First-principles data

PBE0@PBE predicts that a (010)-oriented surface of Li₄AlTaO₆ in Amm2 (slab thickness = 5.2 Å) has an ionisation energy of 6.8 eV.
HSE06@PBE predicts that a (100)-oriented surface of rutile tin dioxide in P4₂/mnm (slab thickness = 4.8 Å) has a calculated band gap Eg of 3.3 eV. In experiments on bulk SnO2 (rutile, P42/mnm), the band gap is 3.7 eV.
PBE gives TaMo₂WCN₃ in P3m1 a density of electronic states g(E) within roughly 0.4 eV on either side of the Fermi level of 0.326 states/eV per atom and an energy relative to the composition-weighted average of TaMo₃CN₃ and TaW₃CN₃ in their P3m1 forms of -10.76 meV per atom.
r²SCAN predicts that the (11-20) surface of ZrVWC2 in R3m (7.7 Å film) has a vacuum work function of 3.5 eV.